First-principles data

Neutral antisite Sb on the In sublattice (Sb_In) (next to 1 As and 3 Sb) in In₂AsSb (P3m1) (supercell size: 36 atoms) was studied in HSEsol (remark: doubtful), where its net spin magnetisation per cell equals 0.004 μ_B.